Simulation summary

Q: What does HSE06 with independent particles give for SrLaO2(O2) [Cm]?
A: The electronic permittivity by independent particles on HSE06's bands is 3.37 and the absorption coefficient at 193 nm on HSE06's bands is 8.98 per μm.